Compound & Space group & Method & Energy above hull [meV/atom] & Cohesive energy [eV/atom] & Density [g/cm³] & Formation energy with spin-orbit coupling [eV/atom] \\
\hline
Li2HfF6 & P-31m & DFT (r2SCAN) & 0.0 & 5.36 & 5.21 & -3.710 \\